Calculated properties

| crystal | space group | case | functional | remark | result |
|---|---|---|---|---|---|
| trigonal ZrTi2Se6 | P-3m1 | -3.6% strain along [1-100], no Poisson relaxation | r2SCAN+D3(BJ) | - | mean NN distance 2.566 Å; d_min(Ti–first shell) 2.531 Å; longest Ti–neighbour distance in the first coordination sphere 2.560 Å |
| triclinic Cd2PbS2Se | P1 | - | HLE16 | - | calculated smallest direct gap 2.020 eV |
| LiZrRhSn | F-43m | -0.75% biaxial strain in the (001) plane | TPSSh | - | calculated energy band gap 1.76 eV |
| orthorhombic LiSb3O4I2 | Amm2 | - | DD-RSH-CAM | - | calculated smallest direct gap 2.939 eV |
| orthorhombic Ga2BP3 | Cmc21 | - | PBEsol | - | average high-frequency dielectric constant 10.98; directionally averaged long-wavelength refractive index 3.313 |
| SnPbSi2O8 | Cmm2 | - | LDA | - | effective mass of electrons 0.21 m_0 |
| rhombohedral Cd4SSe2Te | R3m | +2% biaxial strain parallel to (10-10) | HISS | - | calculated energy band gap 0.95 eV |
| monoclinic Cd3SbBr2Cl | Pm | - | MACE-MPA-0 (machine-learned potential) | - | ΔEf -0.69 eV atom⁻¹ |
| tetragonal silver aluminum selenide | P-4m2 | - | PET-OMat-S (machine-learned potential) | - | ΔEf -0.59 eV atom⁻¹ |
| trigonal Sn3Ge4C | P3m1 | - | HSE06 | - | calculated energy band gap 0.00 eV |
| tetragonal KInTe2 | I-4m2 | - | r2SCAN | - | lowest Γ-point phonon frequency excluding acoustic modes (imaginary reported as negative) 51.32 cm-1; directionally averaged lattice thermal conductivity κL at room temperature 1.205 W m-1 K-1; κph(300 K) perpendicular to the c axis 1.485 W m-1 K-1; κph ∥ c at room temperature 0.646 W m-1 K-1; isotopically pure lattice thermal conductivity κ_pure at room temperature, averaged over x, y and z 1.213 W m-1 K-1 |
| orthorhombic LiO2Cl | Cmcm | - | GW (G₀W₀@HSE06) | - | calculated energy band gap 7.23 eV |
| cubic magnesium peroxide | - | - | PBEsol | - | volume 9.4 Å³/atom |
| tetragonal TiVZn4 | P4/mmm | - | r2SCAN | - | average DOS within approximately ±0.2 eV of the Fermi level 0.567 states/eV per atom; Drude ħω_p (rms average over x, y and z) 4.831 eV; Drude ħω_p (ab-plane component) 5.251 eV; c-axis Drude plasma frequency 3.857 eV; directionally averaged resistivity–mean free path product 10.85 10⁻¹⁶ Ω m²; resistivity–mean free path product in the basal plane 9.095 10⁻¹⁶ Ω m² |
| Co2Zn2Ge | P-3m1 | -2.4% uniaxial strain along [11-20] | MACE-MPA-0 (machine-learned potential) | without LO-TO splitting | highest phonon wavenumber at q = 0 (without LO–TO splitting) 276 cm-1 |
| thortveitite-type calcium pyroarsenate | - | - | HSE06 | - | calculated energy band gap 5.70 eV |